Mg2AuIn in Fm-3m by r2SCAN+SOC (remark: doubtful) => average Fermi velocity 13.32 10⁵ m/s